{"compound": "LaAl2C2", "space_group": "P-3m1, no. 164", "method": "DFT-PBEsol", "DOS within ~0.2 eV of E_F [states/eV per atom]": 0.248, "G_VRH [GPa]": 115.5, "Young's modulus (Voigt–Reuss–Hill average) [GPa]": 273.2, "c11 [GPa]": 276.8, "c12 [GPa]": 62.23, "c13 [GPa]": 82.79}
{"compound": "Sr3ZnMg3Si2", "space_group": "P-62m, no. 189", "system": "on the lattice of Sr3ZnAl3Si2", "method": "DFT-r2SCAN", "e-ph resistivity at 300 K (I ∥ ab) [μΩ cm]": 66.01, "ρ_c (phonon-limited, 300 K) [μΩ cm]": 48.76, "electron-phonon coupling strength λ": 0.407, "electron mean free path λ (300 K) [nm]": 5.532}
{"compound": "CsSbCl6", "space_group": "R-3", "method": "DFT-PBEsol", "remark": "without LO-TO splitting", "highest phonon wavenumber at q = 0 (without LO–TO splitting) [1/cm]": 319}
{"compound": "Mg5ZnO6", "space_group": "R32, no. 155", "system": "-0.5% biaxial strain in the (0001) plane", "method": "M06-SX", "computed direct band gap [eV]": 4.901}
{"compound": "Ta2V3C2N3", "space_group": "P-6m2, no. 187", "method": "DFT-r2SCAN", "cell volume per atom [Å³/atom]": 9.8}
{"compound": "CaSrSb", "space_group": "I4/mmm, no. 139", "method": "DFT-HSE06", "formation energy [eV atom⁻¹]": -0.89}
{"compound": "SnPbTi2O6", "space_group": "P4mm, no. 99", "method": "DFT-PBEsol", "effective mass of electrons [m0]": 0.96}
{"compound": "CdZnO2", "space_group": "I41/amd", "system": "on the lattice of MgZnO2", "method": "DFT-r2SCAN", "computed bandgap energy [eV]": 0.86}
{"compound": "TaRhCoZn", "space_group": "I-4m2", "system": "at 20 GPa", "method": "DFT-r2SCAN", "cell volume per atom [Å³/atom]": 12.6}
{"compound": "Cu2In", "space_group": "C2/c", "system": "+1.2% biaxial strain in the (010) plane", "method": "MS-B86bl", "DOS within ~0.2 eV of E_F [states/eV per atom]": 0.277}
{"compound": "CaBi2SnO6", "space_group": "R3, no. 146", "system": "-0.5% uniaxial strain along [11-20]", "method": "DFT-HSE06", "cell volume per atom [Å³/atom]": 15.0}
{"compound": "Mg5Au", "space_group": "P4/mmm, no. 123", "method": "MACE-MPA-0 (machine-learned potential)", "formation energy [eV atom⁻¹]": -0.20}